Simulation summary

sX-LDA predicts that rhombohedral H₆SeSBr₂ (space group R3m) (+0.5% biaxial strain parallel to (0001)) has a calculated band gap of 4.94 eV.

r2SCAN+rVV10 predicts that triclinic C₆H₁₀Cl₄N₄Pt (space group P1̄) (under 0.5 GPa) has a calculated band gap of 2.55 eV.

DD-RSH-CAM gives monoclinic C₂H₈FN₄O₄P (space group Cc) (-1% [001] uniaxial strain) a calculated band gap of 9.63 eV.

HSE gives tetragonal MnFeNi₄Ga₂ (space group P4/mmm) (+3% [001] uniaxial strain, lateral dimensions fixed) (remark: doubtful: it relaxed to a cell whose proportions differ from the given one's by over 8%) a calculated band gap of 0.00 eV.

HSE predicts that UPdGa (space group P-62m) has a calculated band gap of 0.00 eV.

GLLB-SC predicts that tetragonal TlHBr₂ (space group I4/mcm) (+3% shear, axes [110] and [001]) has a calculated band gap of 4.64 eV.

GGA-PBEsol predicts that rhombohedral HgGaSbTe (space group R3m) has a calculated band gap of 0.00 eV.

AM05 predicts that Ag2In5 (space group C2/m) has a calculated band gap of 0.00 eV.

HSE gives wurtzite CdS (space group P63mc) (+3% shear strain between [0001] and [11-20]) a calculated band gap of 2.16 eV. Experimentally, unstrained CdS (P63mc) has a band gap of 2.42 eV (bulk).

vdW-DF-cx predicts that cubic Sc₃Ga (space group Pm3̄m) has a calculated band gap of 0.00 eV.

rMS-RPBEl predicts that orthorhombic KAg₂AsO₄ (space group I222) has a calculated band gap of 0.58 eV.

M06-SX gives rhombohedral cadmium(II) selenide (space group R3̄m) a calculated band gap of 1.40 eV. As measured, CdSe (P63mc) has a band gap of 1.75 eV (298 K).